Computed values

Compound & Space group & Functional & Result \\
\hline
As$_{2}$TeS$_{2}$ & P2$_{1}$/c & r2SCAN+rVV10 & theoretical direct band gap 1.63 eV \\
Zr$_{4}$Ni$_{4}$Sn$_{3}$Sb & P$\bar{4}$3m & r2SCAN & calculated density 7.84 g/cc; energy above the convex hull of competing phases -9 meV per atom; cohesive energy (E$_{coh}$) 5.23 eV/atom; DOS(E$_{F}$) 0.27 per eV per atom \\
Li$_{4}$CdP$_{2}$ & Pmm2 & r2SCAN+rVV10 & theoretical E$_{P}$ at the smallest direct gap 2.35 eV; theoretical absorption onset relative to the band gap 0.31 eV \\
La$_{2}$SnS$_{4}$ & I$\bar{4}$2d & r2SCAN & E$_{form}$ -1.9 eV/atom \\
K$_{2}$AgSb & Cmcm & HSE06 & theoretical direct band gap 1.96 eV \\
HfOs & Pm-3m & r2SCAN & calculated density 17.93 g/cc; cohesive energy (E$_{coh}$) 8.01 eV/atom; DOS(E$_{F}$) 0.13 per eV per atom \\
Ti$_{5}$Tc$_{2}$C$_{4}$ & I4/mmm & r2SCAN & E$_{form}$ -0.7 eV/atom \\
β-LiAsSe$_{2}$ & - & r2SCAN+rVV10 & theoretical E$_{P}$ at the smallest direct gap 1.20 eV; theoretical absorption onset relative to the band gap 0.15 eV \\